1. TiN(001) on Ca-ended CaTiO3(010) (orthorhombic perovskite structure): r2SCAN+rVV10 interface distance d_int 2.14 angstrom
2. α-Ta(110) contact to rhombohedral barium titanate (11-20): r2SCAN+rVV10 with HSE06 band edges (remark: this method failed a lab check: a barrier's change between two metals on one substrate) n-type Schottky barrier height 0.25 eV, p-type Schottky barrier height 3.42 eV
3. Zr2Rh contact on diamond(100): r2SCAN with HSE06 band edges (remark: this method failed its lab check) n-type Schottky barrier height 3.97 eV, p-type Schottky barrier height 1.32 eV
4. hexagonal LiPd(0001)/trigonal GST(0001) interface: r2SCAN+rVV10 (remark: this method failed a lab check: work of separation) W_sep 1.16 J m⁻²
5. trigonal tantalum hemicarbide (01-11) contact to tetragonal BST50(100) [perovskite (110)]: r2SCAN+rVV10 with HSE06 band edges (remark: this method failed a lab check: a barrier's change between two metals on one substrate) n-type Schottky barrier height 0.02 eV, p-type Schottky barrier height 3.29 eV
6. tungsten disulfide monolayer/germanium dioxide interface: dielectric-dependent PBE0 (remark: a learned potential made the glass; this method failed its lab check) calculated insulator band gap 6.645 eV
7. monoclinic niobium ditelluride (20-1) contact to gallium selenide (0001) (P63/mmc): r2SCAN+rVV10 with HSE06 band edges (remark: this method failed a lab check: a barrier's change between two metals on one substrate) n-type Schottky barrier height 1.10 eV, p-type Schottky barrier height 0.70 eV
8. titanium nitride (001) deposited on Ti-terminated lead titanate (100) (tetragonal perovskite structure): r2SCAN+rVV10 interface distance d_int 1.86 angstrom